DFT results

The etch step (*O)SiF3 + Cl2(g) → *OCl + SiClF3(g) (Cl2 breaking the last Si-O back bond; once the site has reacted with 2 HF) on α-cristobalite SiO2 (101) slab, NH2 coverage 4.9 nm⁻² (1.63 nm² surface cell) was studied in transition-state theory on HSE06-D3(BJ)//r²SCAN+rVV10 (remark: r2SCAN+rVV10 missed its lab check on barriers; a lower path may exist; the surface is metastable, as it has a lower form), where its log10 of the elementary-step rate per free surface site in s⁻¹ from the gas at p = 1 Torr and T = 25 °C equals -48.7, its log10 of the elementary-step rate per free surface site in s⁻¹ from the gas at p = 1 Torr and T = 250 °C equals -27.0, its log10 of the elementary-step rate per free surface site in s⁻¹ from the gas at p = 1 Torr and T = 600 °C equals -15.3, its log10 of the forward rate constant (s⁻¹) at 25 °C, starting from the adsorbed reactant equals -44.4, its log10 of the forward rate constant (s⁻¹) at 250 °C, starting from the adsorbed reactant equals -20.1 and its log10 of the forward rate constant (s⁻¹) at 600 °C, starting from the adsorbed reactant equals -7.2.